First-principles data

Formula & Symmetry & Case & Functional & Density of electronic states g(E) within roughly 0.2 eV on either side of the Fermi level [states/eV per atom] \\
\hline
GeSiTaTi & Pmmm, no. 47 & (001) in-plane biaxial strain of -2% & TPSS & 0.468 \\